Formula  Space group  System  Theory  Result
MgB  R3̄m  -  r2SCAN+rVV10  in-plane ρλ product 11.49 10⁻¹⁶ Ω m²; bulk resistivity × MFP, c direction 19.17 10⁻¹⁶ Ω m²
VNbN₂  Pmm2  constrained to the TaNbN₂ lattice  DFT (r2SCAN)  calculated electronic band gap 0.00 eV
Ba₂ZrPdO₆  Fm3̄m  -  mBEEF  V/N 13.8 Å^3/atom
Y₂O₂Te  I4/mmm  -  PET-MAD-S 1.6 (machine-learned potential)  isotropic average of the lattice thermal conductivity tensor at 300 K 11.43 W m⁻¹ K⁻¹; κph(300 K) perpendicular to the c axis 14.14 W m⁻¹ K⁻¹; lattice thermal conductivity κL along c at 300 K 5.987 W m⁻¹ K⁻¹; average lattice thermal conductivity of the isotopically pure crystal at 300 K 11.67 W m⁻¹ K⁻¹